Crystal & Space group & Theory & Result \\
\hline
ScZrGa4 & Immm & DFT (r2SCAN) & resistivity times mean free path along worst axis 30.0 ×10⁻¹⁶ Ω m² \\
LuTiSi & P4/nmm & DFT (r2SCAN) & resistivity times mean free path along worst axis 55.3 ×10⁻¹⁶ Ω m²; spin polarisation of current -2 % \\
La3RhAg & Cmcm & DFT (r2SCAN) & resistivity times mean free path along worst axis 26.0 ×10⁻¹⁶ Ω m² \\
IrCo$_{3}$Sc$_{4}$ & Pmmm & DFT (r2SCAN) & resistivity times mean free path along worst axis 32.4 ×10⁻¹⁶ Ω m² \\
LaAu3Ga2 & C2/m & DFT (r2SCAN) & resistivity times mean free path along worst axis 24.0 ×10⁻¹⁶ Ω m² \\
Ta$_{11}$Ni$_{2}$Se$_{8}$ & Pnnm & DFT (r2SCAN) & resistivity times mean free path along worst axis 88.8 ×10⁻¹⁶ Ω m²; spin polarisation of current 8 % \\
La2Te & Cmcm & r2SCAN+rVV10 & resistivity times mean free path along worst axis 46.8 ×10⁻¹⁶ Ω m² \\
Ga$_{2}$Co$_{5}$V & I4/mmm & DFT (r2SCAN) & resistivity times mean free path along worst axis 30.2 ×10⁻¹⁶ Ω m²; spin polarisation of current 45 % \\